First-principles data

r²SCAN with HSE06 band edges predicts that ErH2/6H-SiC(0001) (remark: this method failed its lab check; 4f levels left out) has an electron Schottky barrier of 1.17 eV and a hole Schottky barrier of 1.74 eV.
HSE06+SOC gives the Al0.8125In0.1875Sb–InAs heterointerface, coherently strained to (001)-oriented Al0.8125In0.1875Sb a conduction band step from Al0.8125In0.1875Sb to InAs of -1.542 eV, a valence band step from InAs to Al0.8125In0.1875Sb of 0.121 eV, a calculated energy gap of Al0.8125In0.1875Sb of 1.482 eV and a calculated energy gap of InAs of 0.061 eV.
HSE06+SOC predicts that the Ge0.21875Si0.78125–Ge0.0625Si0.9375 heterointerface, coherently strained to (001)-oriented Si has a conduction band step from Ge0.21875Si0.78125 to Ge0.0625Si0.9375 of -0.048 eV, a valence band step from Ge0.0625Si0.9375 to Ge0.21875Si0.78125 of 0.165 eV, a calculated energy gap of Ge0.21875Si0.78125 of 0.956 eV and a calculated energy gap of Ge0.0625Si0.9375 of 1.073 eV.
r²SCAN with HSE06 band edges gives Mo on Ge(111) (remark: this method failed a lab check: a barrier's change between two contacts on one III–V crystal; this method failed a lab check: a barrier's change between two nitrides or other such compounds on Si or Ge) an electron Schottky barrier of 0.59 eV and a hole Schottky barrier of 0.06 eV.